Calculated properties

Crystal; Space group; Method; Result
K2TiP2; Ibam; r2SCAN+rVV10; "electron DOS effective mass 2.0 m_e; effective density of states at the conduction band edge at 300 K 7e+19 cm⁻³; energy of the next conduction band above the lowest one 0.10 eV; effective hole mass 0.53 m_e; hole density-of-states effective mass 2.0 m_e; effective valence band density of states (300 K) 7e+19 cm⁻³"
BaCaLaBiO6; P-1; DFT-r2SCAN; "electron DOS effective mass 0.67 m_e; effective density of states at the conduction band edge at 300 K 1.4e+19 cm⁻³; energy of the next conduction band above the lowest one 0.08 eV; effective hole mass 2.6 m_e; hole density-of-states effective mass 3.4 m_e; effective valence band density of states (300 K) 1.6e+20 cm⁻³"
AcBiO4; I41/a; DFT-r2SCAN; "electron DOS effective mass 0.40 m_e; effective density of states at the conduction band edge at 300 K 6.3e+18 cm⁻³; energy of the next conduction band above the lowest one 1.32 eV; effective hole mass 7.0 m_e; hole density-of-states effective mass 15 m_e; effective valence band density of states (300 K) 1.4e+21 cm⁻³"
LaCuSe2; P2/m; r2SCAN+rVV10; "electron DOS effective mass 0.53 m_e; effective density of states at the conduction band edge at 300 K 9.7e+18 cm⁻³; energy of the next conduction band above the lowest one 0.47 eV; effective hole mass 0.91 m_e; hole density-of-states effective mass 1.0 m_e; effective valence band density of states (300 K) 2.7e+19 cm⁻³"
NaCaMoF6; P-31c; r2SCAN+U; "electron DOS effective mass 0.76 m_e; effective density of states at the conduction band edge at 300 K 1.6e+19 cm⁻³; CB1–CB2 separation within the CBM spin channel 0.30 eV; hole density-of-states effective mass 40 m_e; effective valence band density of states (300 K) 6.5e+21 cm⁻³; E(VB) − E(VB−1) in the spin channel of the valence-band maximum 0.00 eV"
TlInP2S7; C2; r2SCAN+rVV10; "electron DOS effective mass 1.2 m_e; effective density of states at the conduction band edge at 300 K 3.4e+19 cm⁻³; energy of the next conduction band above the lowest one 0.59 eV; effective hole mass 1.4 m_e; hole density-of-states effective mass 2.4 m_e; effective valence band density of states (300 K) 9.6e+19 cm⁻³"
C15H18N4O3; P21; r2SCAN+rVV10; "electron DOS effective mass 18 m_e; effective density of states at the conduction band edge at 300 K 1.9e+21 cm⁻³; energy of the next conduction band above the lowest one 0.00 eV; effective hole mass 9.7 m_e; hole density-of-states effective mass 6.5 m_e; effective valence band density of states (300 K) 4.2e+20 cm⁻³"
Cs3Tb2Br9; R-3c; r2SCAN+rVV10; "electron DOS effective mass 4.1 m_e; effective density of states at the conduction band edge at 300 K 2.1e+20 cm⁻³; energy of the next conduction band above the lowest one 0.00 eV; effective hole mass 2.0 m_e; hole density-of-states effective mass 1.7 m_e; effective valence band density of states (300 K) 5.6e+19 cm⁻³"